First-principles data

Calculations on Zr3C2 in P63/mmc with r²SCAN yield a near-Fermi-level density of states (DOS, window half-width ≈ 0.2 eV) of 0.230 states/eV per atom.

With PBE, we obtain for Ru5Cu2Al3 in P2/m, #10 (under 15 GPa pressure) a near-Fermi-level density of states (DOS, window half-width ≈ 0.2 eV) of 0.956 states/eV per atom.

Calculations on hexagonal close-packed Ti (sheared by +5.4% between the [0001] and [1-100] axes) with revPBE yield a near-Fermi-level density of states (DOS, window half-width ≈ 0.2 eV) of 1.137 states/eV per atom, an average electron speed at the Fermi level of 2.604 10⁵ m/s, an E(ε) − E(0) of 7.622 meV per atom and a shear stress σ_s of 2.388 GPa.

With LDA, we obtain for TiAlCo4 in F-43m a near-Fermi-level density of states (DOS, window half-width ≈ 0.2 eV) of 1.229 states/eV per atom and a largest on-site spin moment of 0.000 μB.

With LDA, we obtain for Ge2SbGaTe5 in P3m1 a near-Fermi-level density of states (DOS, window half-width ≈ 0.2 eV) of 0.290 states/eV per atom.

Calculations on Ge2Ga2Se5 in P-3m1, #164 with rev-vdW-DF2 yield a near-Fermi-level density of states (DOS, window half-width ≈ 0.2 eV) of 0.181 states/eV per atom.

With PBE, we obtain for HfZrCrN3 in P3m1, #156 a near-Fermi-level density of states (DOS, window half-width ≈ 0.2 eV) of 0.328 states/eV per atom, an electron spin polarization in an energy window around E_F of -5.62 % and a largest on-site spin moment of 2.033 μB.

Calculations on CoFe in P-6m2 (+2% uniaxial strain along [0001]) with PBEsol (remark: doubtful) yield a near-Fermi-level density of states (DOS, window half-width ≈ 0.2 eV) of 1.772 states/eV per atom, an average electron speed at the Fermi level of 2.561 10⁵ m/s, an E(ε) − E(0) of 6.304 meV per atom and an applied uniaxial stress (σ > 0 for tension) of 9.835 GPa.

Calculations on Ti2S3Se in P3m1 with LDA (VWN) (remark: doubtful) yield a near-Fermi-level density of states (DOS, window half-width ≈ 0.2 eV) of 0.235 states/eV per atom.

With r²SCAN, we obtain for Fe3In2 in R-3m, #166 ((0001) biaxial strain, ε = +1%) a near-Fermi-level density of states (DOS, window half-width ≈ 0.2 eV) of 0.780 states/eV per atom, an electron spin polarization in an energy window around E_F of -54.68 % and a largest on-site spin moment of 2.507 μB.

With LDA, we obtain for Nb2CSi in Pmmn a near-Fermi-level density of states (DOS, window half-width ≈ 0.2 eV) of 0.598 states/eV per atom.

Calculations on CaMnFeP2 in I-4m2 (+1% biaxial strain in the (001) plane) with PBE yield a near-Fermi-level density of states (DOS, window half-width ≈ 0.2 eV) of 0.838 states/eV per atom, an E(ε) − E(0) of 2.361 meV per atom and an average in-plane normal stress (+ tensile, − compressive) of 2.645 GPa.

Calculations on TiTaNb2 in Pmmm with LDA yield a near-Fermi-level density of states (DOS, window half-width ≈ 0.2 eV) of 1.581 states/eV per atom and an average electron speed at the Fermi level of 4.212 10⁵ m/s.

Calculations on TiTaMo4 in P2/m, #10 ((001) biaxial strain, ε = +1.5%) with PBE yield a near-Fermi-level density of states (DOS, window half-width ≈ 0.2 eV) of 0.801 states/eV per atom, an E(ε) − E(0) of 6.672 meV per atom and an average in-plane normal stress (+ tensile, − compressive) of 4.596 GPa.

Calculations on Mo3CrN4 in P-3m1 (+1.6% uniaxial strain along [1-100]) with r²SCAN yield a near-Fermi-level density of states (DOS, window half-width ≈ 0.2 eV) of 0.570 states/eV per atom, an E(ε) − E(0) of 3.766 meV per atom and an applied uniaxial stress (σ > 0 for tension) of 7.638 GPa.

With PBE, we obtain for BaSrRu2O6 in Imm2 (-0.8% biaxial strain in the (001) plane) a near-Fermi-level density of states (DOS, window half-width ≈ 0.2 eV) of 0.388 states/eV per atom, an electron spin polarization in an energy window around E_F of -39.44 %, a largest on-site spin moment of 1.326 μB, an E(ε) − E(0) of 1.604 meV per atom and an average in-plane normal stress (+ tensile, − compressive) of -2.269 GPa.